Within r2SCAN with HSE06 band edges, Sc5Si3/Si (110), with segregated W (remark: this method failed its lab check) is found to have a Schottky barrier height for electrons of 0.21 eV and a Schottky barrier height for holes of 0.91 eV. the orthorhombic SrNbO3 (010)/trigonal SrZn2P2 (10-11) interface was studied in r2SCAN+rVV10 with HSE06 band edges (remark: this method failed a lab check: a barrier's change between two metals on one substrate), where its Schottky barrier height for electrons equals 0.57 eV and its Schottky barrier height for holes equals 0.88 eV.